{"formula": "intermetallic Ni3Co2", "sg": "Cmmm", "experiment": "Co0.4Ni0.6 (alloy, Fm-3m): density 9 g/cm³ (film, electrodeposited)", "xc": "GGA-PBEsol", "crystallographic density Dx [g/cm³]": 9.235, "mean nearest-neighbor separation [Å]": 2.317, "a-axis length [Å]": 3.782, "b-axis length [Å]": 11.62, "unit-cell parameter c [Å]": 2.405, "mean radius of the first coordination shell around the nickel site [Å]": 2.502}
{"formula": "AgHgS (silver mercury sulfide)", "sg": "Ima2", "xc": "r²SCAN+D3(BJ)", "crystallographic density Dx [g/cm³]": 7.532, "mean nearest-neighbor separation [Å]": 2.493, "a-axis length [Å]": 7.653, "mean distance between the mercury site and the 2 closest atoms [Å]": 2.667}
{"formula": "Au4Ag4Ge (gold silver germanide)", "sg": "I4/mmm", "xc": "r²SCAN", "crystallographic density Dx [g/cm³]": 13.67, "mean nearest-neighbor separation [Å]": 2.876, "a-axis length [Å]": 8.885, "unit-cell parameter c [Å]": 3.976, "mean distance between the germanium site and the 12 closest atoms [Å]": 2.916}
{"formula": "Al7N2P3As2", "sg": "R3m", "xc": "r²SCAN", "crystallographic density Dx [g/cm³]": 3.026, "mean nearest-neighbor separation [Å]": 2.184, "a-axis length [Å]": 3.696, "unit-cell parameter c [Å]": 63.96, "mean radius of the first coordination shell around the aluminum site [Å]": 2.265}